PBE0-D3(BJ)//ωB97X-D3(BJ) run on gaseous NiOI, name: iodooxonickel (remark: not checked against measurements; probably a little low, as the bonds to iodine come out too short) finished: EA (vertical) = 3.26 eV, vertical detachment energy (VDE) of the anion = 3.32 eV
r2SCAN+rVV10 run on clean W(110), reaction [I]* + Hf(NMe2)4 → NMe2* + [I]Hf(NMe2)3 (Hf(NMe2)4 = tetrakis(dimethylamido)hafnium) at a full inhibitor layer of iodoethane (bound by EtI → C2H4* + I* + ½ H2; 2.7 per nm²), cell footprint 1.48 nm² (remark: not checked against measurements; the separated products may be too high) finished: overall reaction energy, separated reactants to separated products = 0.66 eV
rev-vdW-DF2//r2SCAN+rVV10 run on amorphous SiO2 surface bearing 4.1 OH groups per nm², reaction O-[C5H13O2Si]* + MoOCl4 → O-MoOCl3* + [C5H13O2Si]Cl at a full inhibitor layer of trimethoxy(propyl)silane (bound by Si(nPr)(OMe)3 + H* → SiC5H13O2* + CH4O; 2.8 per nm²), cell footprint 1.45 nm² (remark: not checked against measurements; one patch of a glass that a learned potential made; the slab has a lower form) finished: TS energy relative to separated reactants = 1.57 eV, barrier height measured from the adsorbed state = 2.05 eV, reaction energy to the adsorbed products, relative to the separated reactants = 0.26 eV, overall reaction energy, separated reactants to separated products = 0.89 eV
ωB97M-V//ωB97X-D3(BJ) run on gaseous C9H13 (SMILES CC1=C(C)C(C)=C(C)[CH]1) (remark: not checked against measurements; a ground state's spin is unsure) finished: adiabatic IP = 7.14 eV
DFT (PBEsol) run on lone Ru adatom at a B step of Ru(0001) whose edge carries Mn in every third site, the step having a triangular microfacet (remark: the same calculation in r2SCAN+rVV10 missed its lab check on barriers; functionals disagree on its spin; the added element's arrangement is assumed) finished: Ea for hopping along the step foot = 0.596 eV, descent saddle-point energy for the hop mechanism, relative to the upper-edge adsorption site = 0.809 eV, step-edge (Ehrlich–Schwoebel) barrier for interlayer hopping, descent saddle minus terrace saddle = 0.181 eV, push-out barrier for step descent, from the upper edge = 0.292 eV, ES barrier for descent by exchange, E_saddle(step) − E_saddle(terrace) = -0.337 eV
rev-vdW-DF2//r2SCAN+rVV10 run on NH2- and H-passivated Si(100)-2×1 with one of each per dimer, lined up on opposite sides of the dimer row, reaction N-H* + AlMe3 → N-AlMe2* + CH4 (first ligand exchange), calculated in a cell of 1.18 square nanometers (remark: r2SCAN+rVV10 missed its lab check on barriers) finished: intrinsic activation energy (adsorbed state to transition state) = 1.02 eV, ETS relative to the separated reactants = -0.25 eV, reverse activation barrier Ea,r with respect to the adsorbed products = 1.16 eV
DFT (PBEsol) run on Pca2₁ ZrO2 with 6.25% Al on cation sites, compensated by vacancies on 1.56% of O sites, (001) film, biaxial strain ε = -2%, one quasi-random cation arrangement in a Zr30Al2O63 cell (remark: not checked against measurements) finished: calculated electronic band gap (counting any defect levels) = 3.61 eV
r2SCAN with HSE06 band edges run on zincblende Ge0.5Si0.5, Ta at an interstitial site (remark: a lower state may be missing; spin-orbit coupling matters here, and is left out; less sure for a partly filled d or f shell) finished: charge-state transition level (+/0) referenced to the VBM = 0.51 eV, charge-state transition level (+/0) under the CBM = 0.59 eV, charge-state transition level (0/-) referenced to the VBM = 0.94 eV, charge-state transition level (0/-) under the CBM = 0.16 eV
PBE0-D3(BJ) run on gas-phase reaction Ta(CH3O)5 → Ta(CH3O)4 + CH3O (remark: not checked against measurements) finished: molar enthalpy of reaction at 298 K = 406.6 kJ mol⁻¹, ΔS at 298 K and 1 bar = 191 J/(mol K)
RPBE//rev-vdW-DF2 run on hydrogen transfer step MeC(NiPr)2* + NH3* → MeC(NiPr)(NHiPr)* + NH2* on Cu(111), HiPr-amd: N,N'-diisopropylacetamidine, iPr-amd: N,N'-diisopropylacetamidinate finished: activation energy relative to the separately adsorbed reactants = 0.92 eV
LDA on r2SCAN+rVV10 geometries run on free-standing (100) slab of tetragonal (P42/nmc) Hf0.5Zr0.5O2 with 8 cation layers, indexed with a = 3.6 Å, b = 3.6 Å, c = 5.2 Å, Hf and Zr on alternating planes, each surface with 1 NH in place of O per 37 Å² (remark: not checked against measurements; the film left that phase as it relaxed, and what it became depends on the search) finished: excess energy normalised to surface area, averaged over both sides, taking the crystal and free NH3 and H2O at 0 K as zero = 1.950 J m⁻², energy with respect to the bulk monoclinic (P21/c) phase and isolated NH3 and H2O molecules at 0 K = 648.9 meV per cation
ωB97M-V/C-PCM//B3LYP-D4 run on reaction in which aqueous acid, as H3O⁺, hydrolyzes the Nb–N bond of a NbO(OH)2-NHNbO(OH)2 cluster mimicking an oxidized niobium nitride surface, hydrolysis reaction, 3 additional explicit waters, etchant concentration 1 mol/L (remark: this method missed its lab check; the change with temperature is unreliable; rough, as its top isn't a saddle; the metal has fewer neighbors than in many solids, so may react far more easily than its film; the metal may hold too few waters; ωB97M-V's barriers on metals are below measured ones; forms with a further bridge, which can be much lower, were left out) finished: lg(k/s⁻¹) per bond from Eyring theory at 80 °C and c(etchant) = 1 mol/L = 7.3, lg(k/s⁻¹) per bond from Eyring theory at 160 °C and c(etchant) = 1 mol/L = 8.6
r2SCAN+rVV10 run on a free-standing (100) film of 6 cation layers cut from monoclinic (P21/c) ZrO2, with 2 × (O added as a peroxide) on each face per 28 Å² cell (remark: not checked against measurements) finished: mean cation–anion bond length in cation layer 1 (numbered from the surface, average of the two faces) = 2.125 angstrom, mean cation–anion bond length in cation layer 2 (numbered from the surface, average of the two faces) = 2.144 angstrom, mean cation–anion bond length in cation layer 3 (numbered from the surface, average of the two faces) = 2.143 angstrom
DFT (PBEsol) run on cubic NiAl (nickel monoaluminide) (Pm-3m), ledge along [011] on the (100) surface terminated by the Al layer, unreconstructed, one layer high, from the vicinal (6 -1 1) surface with terraces 12.2 Å wide, lowest-energy edge termination in PBEsol at midway chemical potentials, whose least coordinated atom is Al with 7 neighbours, with 1 fewer Al atom per period than the crystal and its terraces would have, mean over the Al atoms with 9 neighbours within 2.98 Å finished: atomic shift from the bulk-truncated position perpendicular to the vicinal plane (positive toward the vacuum) = -0.05 angstrom, average bond length change relative to bulk = -1.0 %
r2SCAN-D4//ωB97X-D3(BJ) run on gas-phase dissociative electron attachment e⁻ + GaMe(OH)2 → Ga(OH)2⁻ + CH3 (remark: not checked against measurements) finished: thermochemical threshold at 0 K = 1.03 eV
r2SCAN on HSE06 geometries run on bixbyite In2O3 (Ia-3), Mg on In's site, charge +1, spin 1, on the In site with 6 O at a mean 2.19 Å, about C1 symmetry, nucleus: In with 5 O at 2.09 to 2.20 Å, 3.7 Å from the atom with the most spin (remark: a lower, rearranged state exists) finished: quadrupolar coupling constant CQ of ¹¹⁵In = -112 MHz, Voronoi spin population of the atom = -0.004 electrons
r2SCAN with semicore states run on amorphous phase of In-Ga-Zn-O with 1:3:6 cation stoichiometry, Zn atom (bonded to 4 O at 1.93 to 2.06 Å), quenched structure 3, no defects (remark: such values missed their lab check; a learned potential made the glass) finished: ⁶⁷Zn NMR quadrupolar coupling parameter C_Q = 28.6 MHz
r2SCAN meta-GGA run on (Ca, Ta) co-doped layered hexagonal AlN with 16.7% Ca and 8.33% Ta on the cation sites, layers held flat, relaxed lattice parameters and positions (zero stress), one Al36Ca8Ta4N48 SQS, no configurational averaging (remark: the same calculation in HSE06 missed its lab check) finished: calculated electronic band gap (counting any defect levels) = 1.34 eV
r2SCAN on HSE06 geometries run on β-Ga2O3 (C2/m), Ni on Ga's site, charge 0, spin 1/2, on the Ga site with 6 O at a mean 2.00 Å, about C1 symmetry, nucleus: O with 3 Ga at 1.85 to 2.03 Å and 1 Ni at 2.12 Å, 2.12 Å from the atom with the most spin finished: ¹⁷O quadrupole coupling constant = -2.46 MHz, Voronoi spin population of the atom = 0.080 electrons
LAK ΔSCF on r2SCAN geometries run on amorphous indium-gallium oxide (3:1 In:Ga), Ga atom (neighbours O at 1.82, 1.83 and 1.83 Å; H at 1.54 Å; nearest metal Ga at 2.87 Å; 1.54 Å from the defect) at an O vacancy holding two H (charge 0; as two H on metals; the missing O was bonded to 1 In and 2 Ga; nearest metals Ga at 1.9 Å, Ga at 2.0 Å, In at 2.3 Å, In at 3.2 Å and Ga at 3.2 Å) (remark: not checked against measurements; a learned potential made the glass) finished: Ga 2p core-level shift (CLS) from the mean Ga binding energy in the pristine film = 0.15 eV
HSE06 on r2SCAN geometries run on amorphous phase of In-Ga-Zn-O with 2:1:1 cation stoichiometry, O atom (bonded to 1 In, 1 Ga and 1 Zn; 2.77 Å from the defect) at an O vacancy holding two H (charge 0; as two H on metals; the missing O was bonded to 1 In, 1 Ga and 1 Zn; nearest metals Zn at 1.5 Å, Ga at 2.0 Å, In at 2.2 Å, Ga at 2.8 Å and Zn at 3.7 Å) (remark: such values missed their lab check; a learned potential made the glass) finished: ¹⁷O quadrupole coupling constant (C_Q) = 4.01 MHz
r2SCAN molecular dynamics run on aminated monoclinic HfO2(001), with 3.8 bridging NH2 and 3.8 bridging OH per nm², recoil ejection of OH from the surface, single trajectory, recoil energy 8.422 eV, whole OH group kicked along the outward surface normal, 2 O–Hf bonds to the surface, group's O atom 1.69 Å below the topmost atom, 1.06 nm² cell, 0 K finished: E_kin,⊥(OH) at t = 51.53 fs = 1.91 eV, E_kin,⊥(OH) at t = 63.35 fs = 1.63 eV, E_kin,⊥(OH) at t = 75.2 fs = 1.46 eV
r2SCAN meta-GGA run on cubic TiN (titanium mononitride) (Fm-3m), suspended 1.19 nm diameter [100]-oriented nanowire, 50 atoms/cell, cell formula Ti25N25 finished: mean relative bond-length change Δd/d0 on relaxing the ideal bulk-truncated structure = -0.8 %, greatest width of the nanowire between atomic centres = 11.8 angstrom
transition-state theory on PBE0-D3(BJ) run on the gas-phase reaction GeH3(OH) → GeH2 + H2O (remark: not checked against measurements) finished: log10 k_uni (s⁻¹) in the high-pressure limit at 200 °C = -12.4, log10 k_uni (s⁻¹) in the high-pressure limit at 300 °C = -7.9, log10 k_uni (s⁻¹) in the high-pressure limit at 400 °C = -4.7